Simulation summary

* InWO4 (#14): r2SCAN+U mean on-site interatomic force constant (IFC) for In 256 N/m, mean on-site interatomic force constant (IFC) for W 500 N/m, mean on-site interatomic force constant (IFC) for O 215 N/m
* BaNi12B6 (R-3m): DFT-r2SCAN mean on-site interatomic force constant (IFC) for Ba 108 N/m, mean on-site interatomic force constant (IFC) for Ni 190 N/m, mean on-site interatomic force constant (IFC) for B 163 N/m
* K2ZnP2O7 (dipotassium zinc diphosphate) (#136): DFT-r2SCAN mean on-site interatomic force constant (IFC) for K 48 N/m, mean on-site interatomic force constant (IFC) for Zn 184 N/m, mean on-site interatomic force constant (IFC) for P 1012 N/m, mean on-site interatomic force constant (IFC) for O 350 N/m
* tetragonal Ba2YCu3O6: DFT-r2SCAN mean on-site interatomic force constant (IFC) for Ba 93 N/m, mean on-site interatomic force constant (IFC) for Y 172 N/m, mean on-site interatomic force constant (IFC) for Cu 221 N/m, mean on-site interatomic force constant (IFC) for O 147 N/m
* La2ScInO6 (#14): DFT-r2SCAN mean on-site interatomic force constant (IFC) for La 181 N/m, mean on-site interatomic force constant (IFC) for Sc 262 N/m, mean on-site interatomic force constant (IFC) for In 280 N/m, mean on-site interatomic force constant (IFC) for O 150 N/m
* Sc5Ti3N8 (#166): DFT-r2SCAN mean on-site interatomic force constant (IFC) for Sc 254 N/m, mean on-site interatomic force constant (IFC) for Ti 197 N/m, mean on-site interatomic force constant (IFC) for N 215 N/m
* YbRh (Pm-3m): DFT-r2SCAN mean on-site interatomic force constant (IFC) for Yb 114 N/m, mean on-site interatomic force constant (IFC) for Rh 85 N/m
* Ba4Mn3ZrO12 (#166): r2SCAN+U mean on-site interatomic force constant (IFC) for Ba 99 N/m, mean on-site interatomic force constant (IFC) for Mn 455 N/m, mean on-site interatomic force constant (IFC) for Zr 341 N/m, mean on-site interatomic force constant (IFC) for O 184 N/m
* MgGaRhO4 (#74): DFT-r2SCAN mean on-site interatomic force constant (IFC) for Mg 196 N/m, mean on-site interatomic force constant (IFC) for Ga 318 N/m, mean on-site interatomic force constant (IFC) for Rh 529 N/m, mean on-site interatomic force constant (IFC) for O 249 N/m
* Ag2HgGeTe3S (#8): r2SCAN+rVV10 mean on-site interatomic force constant (IFC) for Ag 54 N/m, mean on-site interatomic force constant (IFC) for Hg 59 N/m, mean on-site interatomic force constant (IFC) for Ge 173 N/m, mean on-site interatomic force constant (IFC) for Te 109 N/m, mean on-site interatomic force constant (IFC) for S 122 N/m
* C4H6CaN6O8P2 (#14): r2SCAN+rVV10 mean on-site interatomic force constant (IFC) for Ca 158 N/m, mean on-site interatomic force constant (IFC) for C 919 N/m, mean on-site interatomic force constant (IFC) for P 1005 N/m, mean on-site interatomic force constant (IFC) for O 415 N/m, mean on-site interatomic force constant (IFC) for N 754 N/m, mean on-site interatomic force constant (IFC) for H 244 N/m
* SrHfWO6 (#163): DFT-r2SCAN mean on-site interatomic force constant (IFC) for Sr 90 N/m, mean on-site interatomic force constant (IFC) for Hf 386 N/m, mean on-site interatomic force constant (IFC) for W 624 N/m, mean on-site interatomic force constant (IFC) for O 230 N/m